DFT results

| Formula | Symmetry | Theory | Remark | Result |
|---|---|---|---|---|
| Ta$_4$AlC$_3$(0001) deposited on GaP(110) | - | r²SCAN+rVV10 with HSE06 band edges | this method failed a lab check: a barrier's change between two metals on one substrate | electron barrier 0.793 eV; hole barrier 1.42 eV |
| Y$_{0.5}$Bi$_{0.5}$Al$_{0.25}$Sc$_{0.75}$O$_3$/BaTiO$_3$, strained to KTa$_{0.75}$Nb$_{0.25}$O$_3$ (001) | - | a dielectric-dependent hybrid+SOC | - | hole barrier from the first layer into the second 0.615 eV; calculated first layer's gap 4.05 eV; calculated second layer's gap 3.20 eV |
| film of Ba$_2$ZnAs$_2$(110) on SnS$_2$(0001) | - | r²SCAN+rVV10 with HSE06 band edges | - | valence offset (film less substrate) 1.95 eV; conduction offset (film less substrate) 0.782 eV |
| amorphous TaN$_{0.24}$O$_{2.14}$/4H-SiC insulator-semiconductor interface | - | r²SCAN with hybrid band edges | a learned potential made the glass; this method failed a lab check: barrier for electrons | electron barrier 0.179 eV |
| HfSiO$_4$(101)/tetragonal HfO$_2$(100) stack | - | r²SCAN+rVV10 | - | work of separation 2.47 J/m²; shortest distance across 2.03 Å; interface dipole 0.362 eV |
| P63/mmc Zr(0001) on P212121 BaSiO3(001) | - | r²SCAN+rVV10 with HSE06 band edges | this method failed a lab check: a barrier's change between two metals on one substrate | electron barrier 1.66 eV; hole barrier 4.80 eV |
| film of ZnPdF$_6$(01$\bar{1}$2) on SrCO$_3$(101) | - | r²SCAN+rVV10 with HSE06 band edges | - | valence offset (film less substrate) -2.35 eV; conduction offset (film less substrate) -4.85 eV |
| TiTe$_2$(0001)/NaI(100) stack | - | r²SCAN+rVV10 | - | shortest distance across 3.91 Å; interface dipole 0.0660 eV |
| I4/mcm Zr2Ni(110) on Cmcm ZrSi2(010) | - | r²SCAN+rVV10 | - | work of separation 4.53 J/m²; shortest distance across 2.69 Å; contact potential -1.99 eV |
| CdS(0001) contacted by ErSi | - | r²SCAN with HSE06 band edges | this method failed a lab check: a barrier's change between two contacts on one III–V crystal; this method failed a lab check: a barrier's change between two nitrides or other such compounds on Si or Ge; 4f levels left out | electron barrier -0.209 eV; hole barrier 2.37 eV |
| ordered ZnSe$_{0.25}$S$_{0.75}$ | I$\bar{4}$2m, no. 121 | r2SCAN meta-GGA | - | shear modulus 34 GPa; Young's modulus 89 GPa |
| P-3m1 SnS2(0001) on R-3m Sr3P2O8(0001) | - | r²SCAN+rVV10 | - | work of separation 0.305 J/m²; shortest distance across 3.19 Å; interface dipole 0.641 eV |
| MnGa(001)/LaScO$_3$(001) stack, fit 2 | - | r²SCAN+rVV10 | - | shortest distance across 1.93 Å |
| Ag(100)/CaZn$_2$P$_2$(0001) stack | - | r²SCAN+rVV10 | this method failed a lab check: work of separation | work of separation 1.22 J/m² |
| MnLaSi$_2$(061) surface | Cmcm, no. 63 | r2SCAN meta-GGA | - | surface energy 1.0 J/m² |
| Ni2Si on InP(001) | - | r²SCAN with HSE06 band edges | this method failed a lab check: a barrier's change between two contacts on one III–V crystal; this method failed a lab check: a barrier's change between two nitrides or other such compounds on Si or Ge | electron barrier 0.441 eV; hole barrier 0.895 eV |